Computed values

| formula | symmetry | functional | frequency of the highest polar LO mode [1/cm] |
|---|---|---|---|
| Pb4Zr3TiO12 | No. 8 | DFT-r2SCAN | 779 |
| MgPtO3 | No. 161 | DFT-r2SCAN | 679 |
| GaAlP2 | No. 115 | DFT-r2SCAN | 477 |
| Be2SnGeP4 | No. 82 | DFT-r2SCAN | 609 |
| BaSrMgP2 | No. 36 | r2SCAN and r2SCAN+rVV10 | 350 |
| MgTi2VO6 | No. 146 | r2SCAN+U and HSE06 | 734 |
| C4H8Cl2NpO3 | No. 15 | r2SCAN+rVV10 and HSE06 | 3139 |
| Ruddlesden-Popper K3Zn2F7 | - | DFT-r2SCAN | 484 |
| CoC4O4·4H2O | No. 15 | r2SCAN+U+rVV10 and HSE06 | 3695 |
| PtSe | No. 84 | DFT-r2SCAN | 261 |
| SrCoSbO5 | No. 15 | r2SCAN+U and HSE06 | 819 |
| La4Ga2O9 cuspidine | - | DFT-r2SCAN | 772 |
| CuZnPdF6 | No. 163 | r2SCAN and HSE06 | 495 |
| M'-type GdTaO4 | - | DFT-PBEsol | 810 |
| Sr2IrNbO6 | No. 12 | DFT-r2SCAN | 757 |
| Ba2La4CuPtO10 | Cmmm | r2SCAN and HSE06 | 683 |
| Ca6FeN5 | No. 193 | r2SCAN and HSE06 | 748 |
| LaYO3 | No. 11 | DFT-r2SCAN | 610 |
| Sr2CoO2Cl2 | No. 139 | r2SCAN+U and HSE06 | 567 |
| K4UO2(PO4)2 | No. 137 | DFT-r2SCAN | 1140 |
| beta-Al2TiO5 | - | DFT-r2SCAN | 957 |
| NaAg(NO2)2 | No. 43 | DFT-r2SCAN | 1380 |
| ZnAl4S7 | No. 31 | r2SCAN and r2SCAN+rVV10 | 554 |
| YSc3O6 | No. 206 | DFT-r2SCAN | 702 |
| BiRuO4 | Cmcm | r2SCAN and PBEsol+U | 840 |
| 2H-CuInO2 | - | DFT-r2SCAN | 715 |
| ZnInF4 | P1 | DFT-r2SCAN | 542 |
| Cd3ZnS4 | No. 215 | DFT-r2SCAN | 307 |
| SrCa(O2)2 | No. 5 | DFT-r2SCAN | 886 |
| CaZnOS | No. 186 | DFT-r2SCAN | 619 |
| NiPS3 | No. 12 | r2SCAN+rVV10 and PBEsol+U | 592 |
| SrLa3Mn3CrO12 | R3 | r2SCAN+U and HSE06 | 727 |